According to PBE, MoN [P63/mmc] has a formation energy of -0.42 eV per atom. In experiments on MoN (phase not stated), the formation enthalpy is -17 kcal/mol.